LaNiZnGa2 [I-4m2] / DFT-r2SCAN / D$_{calc}$: 7.220 g/cm^3 / ⟨d$_{NN}$⟩: 2.636 Å / cell length a: 4.287 Å / c-axis lattice parameter: 10.07 Å / average distance from the Ni site to its 4 nearest neighbors: 2.471 Å
orthorhombic Ga$_{5}$N$_{4}$Sb [Imm2, orthorhombic] / DFT-r2SCAN / D$_{calc}$: 6.307 g/cm^3 / ⟨d$_{NN}$⟩: 2.039 Å / cell length a: 3.198 Å / unit-cell edge length b: 18.30 Å / c-axis lattice parameter: 4.736 Å / average distance from the Sb site to its 4 nearest neighbors: 2.696 Å
tetragonal Ge$_{5}$C [I$\bar{4}$m2, tetragonal] / DFT-r2SCAN / D$_{calc}$: 5.500 g/cm^3 / ⟨d$_{NN}$⟩: 2.271 Å / cell length a: 3.750 Å / c-axis lattice parameter: 16.11 Å / average distance from the C site to its 4 nearest neighbors: 2.155 Å
hexagonal CrB$_{2}$ [P6$_{3}$/mmc, hexagonal] / DFT-r2SCAN / D$_{calc}$: 5.266 g/cm^3 / ⟨d$_{NN}$⟩: 1.853 Å / cell length a: 2.903 Å / c-axis lattice parameter: 12.72 Å / average distance from the Cr site to its 10 nearest neighbors: 2.188 Å; vs measured: CrB2 (P6/mmm): density = 5.22 g/cm³ (pycnometry)
rhombohedral In$_{5}$Ga$_{2}$As$_{3}$Bi$_{4}$ [R3m, rhombohedral] / DFT-r2SCAN / D$_{calc}$: 6.512 g/cm^3 / ⟨d$_{NN}$⟩: 2.699 Å / cell length a: 4.494 Å / c-axis lattice parameter: 77.59 Å / average distance from the Bi site to its 4 nearest neighbors: 2.833 Å
monoclinic Y$_{4}$VP$_{2}$Se [P2/m, monoclinic] / DFT-r2SCAN / D$_{calc}$: 4.710 g/cm^3 / ⟨d$_{NN}$⟩: 2.827 Å / cell length a: 7.094 Å / unit-cell edge length b: 4.001 Å / c-axis lattice parameter: 7.140 Å / angle between the a and c axes of the conventional cell: 107.7 deg
hexagonal TaAs$_{2}$ [P6$_{2}$22, hexagonal] / DFT-PBEsol / D$_{calc}$: 11.18 g/cm^3 / ⟨d$_{NN}$⟩: 2.772 Å / cell length a: 4.834 Å / c-axis lattice parameter: 7.285 Å / mean separation ⟨d⟩ between arsenic and its 10 closest neighbors: 2.794 Å; vs measured: TaAs2 (NbAs2 type, C2/m): density = 10.34 g/cm³ (X-ray density, X-ray diffraction)
tetragonal SrMg$_{2}$Pb$_{2}$ [I4/mmm, tetragonal] / DFT-PBEsol / D$_{calc}$: 6.101 g/cm^3 / ⟨d$_{NN}$⟩: 3.073 Å / cell length a: 5.016 Å / c-axis lattice parameter: 11.91 Å / average distance from the Pb site to its 4 nearest neighbors: 2.959 Å
orthorhombic CoPdAgIn [Pmmm, orthorhombic] / DFT-r2SCAN / D$_{calc}$: 10.01 g/cm^3 / ⟨d$_{NN}$⟩: 2.784 Å / cell length a: 3.891 Å / unit-cell edge length b: 3.983 Å / c-axis lattice parameter: 4.152 Å / average distance from the Co site to its 12 nearest neighbors: 2.835 Å
rhombohedral La$_{3}$AsO$_{6}$ [R$\bar{3}$, rhombohedral] / DFT-r2SCAN / D$_{calc}$: 5.826 g/cm^3 / ⟨d$_{NN}$⟩: 2.257 Å / cell length a: 10.09 Å / c-axis lattice parameter: 11.39 Å / mean separation ⟨d⟩ between arsenic and its 6 closest neighbors: 2.203 Å
orthorhombic Sc$_{2}$HfN$_{3}$ [Immm, orthorhombic] / DFT-r2SCAN / D$_{calc}$: 7.532 g/cm^3 / ⟨d$_{NN}$⟩: 2.238 Å / cell length a: 3.186 Å / unit-cell edge length b: 4.493 Å / c-axis lattice parameter: 9.561 Å / average distance from the Hf site to its 6 nearest neighbors: 2.235 Å
rhombohedral Sn$_{3}$Ge$_{3}$Pb$_{2}$ [R3m, rhombohedral] / DFT-r2SCAN / D$_{calc}$: 6.402 g/cm^3 / ⟨d$_{NN}$⟩: 2.656 Å / cell length a: 4.489 Å / c-axis lattice parameter: 44.08 Å / average distance from the Pb site to its 4 nearest neighbors: 2.796 Å